Task: estimate the LAK on r²SCAN geometries result for an O atom (bonded to 1 In, 1 Ga and 1 Zn; 3.79 Å from the defect) at interstitial H (charge -1; as a hydroxyl; nearest metals In at 2.6 Å, Zn at 2.7 Å, In at 2.7 Å, Ga at 3.0 Å and Ga at 3.1 Å) in amorphous InGaZnO4 with a low mass density of 4.75 g cm⁻³ (remark: such values missed their lab check; a learned potential made the glass; metals trap two of the electrons, and in HSE06 such forms are almost never as stable as charge +1).
Answer: ¹⁷O quadrupole coupling C_Q (eQV_zz/h) 4.51 MHz